DFT results

silver (Ag), (311) surface slab, thickness ≈ 10 Å, Al substituted for the outermost Ag | r²SCAN | work function 4.37 eV